BeCdSi2P4 in I-4 was studied in PBEsol+D3, where its formation energy equals -0.3 eV per atom. cubic La₆CSb₂ in Fm3̄m was studied in MACE-MPA-0 (machine-learned potential), where its formation energy equals -0.6 eV per atom. Within rev-vdW-DF2, KSrSb in P63/mmc (remark: doubtful: it includes the strain energy of another functional's geometry) is found to have a formation energy of -0.8 eV per atom. monoclinic MoMg₃N₄ in C2/m was studied in DFT-LDA (remark: doubtful: it includes the strain energy of another functional's geometry), where its formation energy equals -1.1 eV per atom.